Simulation summary

Ca4TcN5 in I4 by r²SCAN => conduction-band effective mass 2.70 mₑ
triclinic CuC4N10H10Cl2 in P-1 by r2SCAN+rVV10 => local magnetic moment on Cu 0.62 μB, local magnetic moment on Cl 0.10 μB
orthorhombic molybdenum chromium silicide Mo2CrSi in Ama2 by r²SCAN => shortest Mo–Cr bond length 2.36 Å, distance between nearest molybdenum atoms 2.43 Å, shortest Cr–Si bond length 2.61 Å
tetragonal Ba2Sr4Sb3F2 in I4/mmm by r2SCAN+rVV10 => 11 component of the elastic stiffness tensor in Voigt notation 68.4 GPa, 12 component of the elastic stiffness tensor in Voigt notation 28.0 GPa, 13 component of the elastic stiffness tensor in Voigt notation 20.1 GPa, 33 component of the elastic stiffness tensor in Voigt notation 84.2 GPa, 44 component of the elastic stiffness tensor in Voigt notation 18.7 GPa, 66 component of the elastic stiffness tensor in Voigt notation 30.0 GPa
triclinic Sc-In compound Sc13In2 in P-1 by r²SCAN => volume 24 Å³/atom
tetragonal neodymium palladium oxide NdPd2O4 in I41/a by r²SCAN => bare plasma frequency ω_pl 2.27 eV, Fermi velocity v_F (rms) 1.83 ×10⁵ m/s, electrical resistivity times electron MFP 24.1 ×10⁻¹⁶ Ω m², minimum plasma energy ħω_p 0.53 eV, plasma frequency along the direction where it is highest 2.75 eV, product of resistivity and electron mean free path along the most favourable axis 16.8 ×10⁻¹⁶ Ω m²
rhombohedral yttrium uranium oxide YUO4 in R-3m by r2SCAN+U shifted to the HSE06 gap => photon energy at which the direct absorption coefficient reaches 1 μm⁻¹ 2.95 eV, calculated blueshift of the absorption onset from the bandgap 0.24 eV, photon energy at which the direct absorption coefficient reaches 10 μm⁻¹ 4.91 eV, linear absorption coefficient (direct transitions, 589 nm) 0.00 per μm, ideal solar cell efficiency for a 0.5 μm thick absorber with direct absorption only 4.6 %
Pd7Te4 in P21212 by r²SCAN => DOS at E_F with SOC 0.45 per eV per atom
orthorhombic hafnium aluminum silicide HfAl2Si in Cmcm by r²SCAN => absorption cross section per particle volume (C_abs/V) for a small sphere immersed in water, 400 to 700 nm 8.9 μm²/μm³, absorption cross section per particle volume (C_abs/V) for a small sphere immersed in water, 700 to 1350 nm 2.5 μm²/μm³
trigonal potassium iridium oxide K3IrO5 in P3121 by r²SCAN => enthalpy of formation -1.3 eV per atom
rhombohedral NiGeO3 in R-3 by r2SCAN+U => m*_DOS (electrons) 0.32 mₑ, effective DOS N_c (T = 300 K) 4.6e+18 cm⁻³, energy separation to the next conduction band of the same spin 0.57 eV, hole effective mass 7.4 mₑ, density of states effective mass of holes 14 mₑ, 300 K effective density of valence-band states N_V 1.4e+21 cm⁻³
tetragonal Ir-Pd-Pt compound IrPd2Pt9 in P4/mmm by r²SCAN => DOS at the Fermi level 1.75 per eV per atom
cubic V2SiO4 in Fd-3m by r2SCAN+U => avg. Bader charge (V) 1.50 e, avg. Bader charge (Si) 3.30 e, avg. Bader charge (O) -1.58 e
tetragonal Sm3Si6N11 in P4bm by r²SCAN => electron effective mass in the ab plane 4.0 mₑ, effective mass of electrons along the crystallographic c axis 1.8 mₑ
rhombohedral zirconium aluminum oxide Zr6AlO in R-3 by r²SCAN => unscreened free-carrier plasma energy ħω_p 2.54 eV, lowest of the three principal unscreened plasma energies 2.27 eV, ħω of the lowest plasmon 15.38 eV, −Re(ε)/Im(ε) at a wavelength of 633 nm 0.03, percentage of solar radiation absorbed by an opaque slab 42 %, visible light transmittance of a 10 nm film 23 %
Ba2SnBi2 in Cmc21 by HSE06 => calculated band gap 0.2 eV